According to optB88-vdW//r2SCAN+rVV10, the reaction O-[C3H9Si]* + NiCp2 → O-Ni(C5H5)* + [C3H9Si]C5H5 (NiCp2 = bis(cyclopentadienyl)nickel) at a full inhibitor layer of (dimethylamino)trimethylsilane (bound by SiMe3(NMe2) + H* → SiC3H9* + C2H7N; 2.8 per nm²), less one molecule per cell, on amorphous SiO2 with 4.1 OH per nm² (1.45 nm² cell) (remark: not checked against measurements; one patch of a glass that a learned potential made; the slab has a lower form) has an energy change of reaction from isolated reactants to adsorbed products of 1.49 eV. At the transition-state theory on r2SCAN+rVV10 level, the reaction C6H6N* + H2 → aniline + H* at a full inhibitor layer of aniline (bound by aniline → C6H6N* + ½ H2; 2.7 per nm²) on clean W(110) surface (1.48 nm² periodic slab, gas held at 10 Pa) (remark: this method missed its lab check on layers' densities and losses) shows a k<sub>B</sub> T² d ln k/dT for the reaction from the adsorbed state at 250 °C of 0.76 eV, a lg(A/s⁻¹) for the forward reaction of the adsorbed reactant, T = 250 °C of 10.9, a log10 of the first-order rate constant for reaction of the adsorbed species, in s⁻¹, at 250 °C of 3.5, a log10 of the rate constant of the reverse reaction in s⁻¹ at 250 °C of 3.8, a k<sub>B</sub> T² d ln k<sub>des</sub>/dT for the gaseous product at 250 °C of 2.52 eV and a log10(ν<sub>des</sub> / s⁻¹) of the gaseous product at 250 °C of 19.4. At the transition-state theory on r2SCAN+rVV10 level, the reaction AlHMe2 → C2H6Al* + H* (by C-H scission, on the surface's metal atoms; AlHMe2 = hydridodimethylaluminium) at a full inhibitor layer of aniline (bound by aniline → C6H6N* + ½ H2; 4.5 per nm²) on bare TiN(100) (1.78 nm² cell, gas at 10 Pa) (remark: not checked against measurements; an unconfirmed saddle; assumes that the H is carried off; other bonds change too; with estimated vibrations) shows a log10 of the site-normalised net rate (s⁻¹) at 150 °C, parallel reactions not considered of -22.8, a log10 of the site-normalised net rate (s⁻¹) at 250 °C, parallel reactions not considered of -18.9 and a log10 of the site-normalised net rate (s⁻¹) at 350 °C, parallel reactions not considered of -16.2. According to transition-state theory on rev-vdW-DF2//r2SCAN+rVV10, HfCl4 adsorbed on a full inhibitor layer of aniline (bound by aniline + OH* → C6H6N* + H2O; 4.2 per nm²), less one molecule per cell, on amorphous HfO2 with 6.7 OH per nm² (1.19 nm² cell, gas at 10 Pa) (remark: not checked against measurements; it binds more strongly between the inhibitors; one patch of a glass that a learned potential made; rates may be too high at low temperature; with estimated vibrations) has a log10 of the equilibrium site occupancy (fraction of sites) by the intact molecule at 250 °C, neglecting reactions of -8.7. According to transition-state theory on rev-vdW-DF2//r2SCAN+rVV10, the reaction HfCp(NMe2)3 → Hf(C5H5)(NMe2)2* + NMe2* (HfCp(NMe2)3 = (cyclopentadienyl)tris(dimethylamido)hafnium) at a full inhibitor layer of butyltrihydroxysilane (bound by Si(nBu)(OH)3 → SiC4H11O3* + ½ H2; 5.4 per nm²) on bare Cu(111) (1.48 nm² cell, gas at 10 Pa) (remark: not checked against measurements; a surface atom is drawn up, over an unknown barrier; from a constrained structure, not a true saddle; its electronic state is in doubt; the final products' energy is unknown; the reference layer relaxed to a lower form; with estimated vibrations) has a log10 of the site-normalised net rate (s⁻¹) at 150 °C, parallel reactions not considered of -41.3, a log10 of the site-normalised net rate (s⁻¹) at 250 °C, parallel reactions not considered of -34.5 and a log10 of the site-normalised net rate (s⁻¹) at 350 °C, parallel reactions not considered of -29.8. According to optB88-vdW//r2SCAN+rVV10, the reaction Ru(tmm)(CO)3 → Ru(tmm)(CO)3* (between the inhibitors; Ru(tmm)(CO)3 = tricarbonyl(trimethylenemethane)ruthenium) at a full inhibitor layer of butyl(dimethylamino)dimethylsilane (bound by SiMe2(nBu)(NMe2) → SiC8H20N* + ½ H2; 1.9 per nm²) on clean Ru(0001) surface (1.57 nm² periodic slab model) (remark: not checked against measurements; the inhibitors move aside, over an unknown barrier; the top may be a constrained point on the way into the layer) has a transition-state energy relative to the separated reactants of -0.37 eV and a transition-state energy relative to the adsorbed state of 0.26 eV.